Calculated properties

bare TiC(100), ordered monolayer of the thiol C10H5F17S (R-SH → RS* + ½ H2, R = 1H,1H,2H,2H-perfluorodecyl) by optB88-vdW on rev-vdW-DF2 geometries (remark: this kind of calculation missed its lab check) -> surface density that minimises the energy per adsorbed molecule (2.68, 3.06 and 3.57 compared) 2.68 molecules/nm²
theta-TaN(0001) terminated by Ta, ordered monolayer of the thiol C10H5F17S (R-SH → RS* + ½ H2, R = 1H,1H,2H,2H-perfluorodecyl) by r²SCAN+rVV10 on rev-vdW-DF2 geometries (remark: this kind of calculation missed its lab check) -> surface density that minimises the energy per adsorbed molecule (2.69, 3.36 and 3.84 compared) 2.69 molecules/nm²
clean rutile TiO2 (110) surface, ordered monolayer of the amine C10H6F17N (R-NH2 → RNH2*, R = 1H,1H,2H,2H-perfluorodecyl) by BEEF-vdW on rev-vdW-DF2 geometries (remark: this kind of calculation missed its lab check; sensitive to the slab's thickness) -> surface density that minimises the energy per adsorbed molecule (2.09, 2.61 and 3.49 compared) 2.61 molecules/nm²
clean Ag(111), ordered monolayer of the phosphonic acid C8H19O3P (R-PO(OH)2 → RPO3* + H2, R = octyl) by rev-vdW-DF2 (remark: this kind of calculation missed its lab check) -> surface density that minimises the energy per adsorbed molecule (3.47, 3.97 and 4.63 compared) 3.47 molecules/nm²